Simulation summary

Compound  Symmetry  Case  Method  Result
In₂Sc  Cmmm  -  r2SCAN+rVV10  ρ_calc 6.83 g cm⁻³; formation energy ΔEcp relative to the most competing phases -18 meV/atom; cohesive energy per atom 3.66 eV per atom; electronic DOS g(EF) 0.45 per eV per atom
Cd₂Hg  I4/mmm  -  r2SCAN+rVV10, for its lowest face  surface energy 0.52 J/m^2; workfunction ϕ 3.99 eV
CrPr₂N₃  Immm  -  r2SCAN+rVV10  B0 158 GPa
Ni₃Mo₂O₁₁Te  C2/m  (11-1) facet  r2SCAN+U  Ead of H₂O on a metal(loid) cation -1.27 eV; Ead of NH₃ on a metal(loid) cation -1.37 eV; H₂O adsorption energy minus NH₃ adsorption energy on a metal/metalloid cation 0.09 eV
ordered Cd₀.₂₅Zn₀.₇₅O  P3m1  (11-20) facet  r2SCAN  VBM depth below vacuum 5.88 eV
Ag₂Ca  P6₃/mmc  -  r2SCAN  ρ_calc 6.45 g cm⁻³; formation energy ΔEcp relative to the most competing phases 18 meV/atom; cohesive energy per atom 2.87 eV per atom; electronic DOS g(EF) 0.39 per eV per atom
AuNi₂Pr₂  Cmmm  -  r2SCAN  formation energy from the elements -0.49 eV per atom
In₂Sr₃P₄  Pnnm  (101) facet  r2SCAN  specific surface energy 0.72 J/m^2
ThCu₂K₂Te₄  C2/m  neutral Cu vacancy (V_Cu), Cu-rich  r2SCAN  energy of formation 0.34 eV
L12 Ir₃Ta  Pm-3m  -  r2SCAN  total magnetic moment per atom 0.00 μB per atom
Co10GeB3  Fm-3m  -  r2SCAN  site magnetic moment (max.) 1.65 μ_B; magnetic polarization J 0.99 T; abs(P(EF)) 73 %; FM stabilisation energy against the most favourable competing order 54 meV per magnetic atom
ZnPbO₃  R-3  -  r2SCAN+rVV10  volume per atom 12.1 A^3/atom